First-principles data

K5HF4 in R-3m / r2SCAN + spin-orbit coupling / valence-band spin splitting: 0.00 meV / valence-band spin-splitting strength αv: 0.00 eV Å / conduction-band spin splitting: 0.00 meV / spin-splitting strength α in the conduction band: 0.00 eV Å
BaSrAgZn in No. 38 / r2SCAN meta-GGA / minimum silver–zinc bond distance d_min: 2.74 Å / minimum strontium–zinc bond distance d_min: 3.33 Å / minimum barium–silver bond distance d_min: 3.46 Å
Zr5SnSb3 in P63/mcm / r2SCAN meta-GGA / enthalpy of formation: -0.8 eV atom⁻¹
BaCa2LaPd in P4/mmm / r2SCAN meta-GGA / reflection dip wavelength λ_dip: 650 nm / reflectivity at the dip: 54 %
Ti3Rh4In in No. 166 / r2SCAN meta-GGA / average Bader volume per Ti atom: 9.4 Å³ / average Bader volume per Rh atom: 19.4 Å³ / average Bader volume per In atom: 17.2 Å³
FrMnP in No. 129 / r2SCAN+rVV10 / VB1–VB2 splitting in the spin channel of the VBM: 0.00 eV
TmB2C2 in P4/mbm / r2SCAN meta-GGA / G: 134 GPa / Young's modulus E: 326 GPa / Poisson's ratio: 0.22 / mass per unit volume: 7.28 g/cc / K: 169 GPa / universal anisotropy: 1.0
ScTa3Mn8 in No. 8 / r2SCAN meta-GGA / number of electrons in occupied 3d states per Sc atom: 2.0 / EF-referenced center of mass of the occupied Sc 3d partial DOS: -1.85 eV / number of electrons in occupied 5d states per Ta atom: 4.2 / EF-referenced center of mass of the occupied Ta 5d partial DOS: -2.07 eV / number of electrons in occupied 3d states per Mn atom: 5.7 / EF-referenced center of mass of the occupied Mn 3d partial DOS: -2.75 eV